[RPBE-D3//r2SCAN+rVV10] SO2 adsorbed on hydroxylated α-cristobalite SiO2(101) with 4.9 single Si–OH groups per nm², 0.61 intact molecules per nm² (remark: the same calculation in r2SCAN+rVV10 missed its lab check): ΔE_ads (negative means binding) = -0.40 eV
[r²SCAN] amorphous InGaZnO4 of low density (5.53 g/cm³), O atom (bonded to 2 In and 1 Ga at 1.86 to 2.14 Å), defect-free, quenched sample 6 (remark: such values missed their lab check; a learned potential made the glass): ¹⁷O quadrupolar coupling constant C_Q = 4.78 MHz, asymmetry η_Q of the quadrupole coupling tensor = 0.49